According to r2SCAN ΔSCF on r2SCAN+rVV10 geometries, a surface Ir atom (bonded to 9 Ir, and to Al of the adsorbate; 1.2 Å below the adsorbate-free surface's top heavy atom) beside reacted AlHMe2 (split into CH3Al (on Ir and O), H (on Ir) and CH3 (on O)) on Ir(111)-(2×2)-O (θ = 1/4, fcc sites) (coverage = 0.98/nm2) (remark: its lab check passed, but had no case like this; other products may be lower) has a BE(Ir 4f7/2) relative to the Fermi edge with single-line experimental calibration of 60.41 eV, an Ir 4f7/2 binding energy shift relative to the substrate peak of -0.40 eV, a ΔBE_initial(Ir 4f7/2) vs. substrate peak of -0.50 eV and a final-state (screening) contribution to the Ir 4f7/2 binding energy shift from the substrate line of 0.10 eV.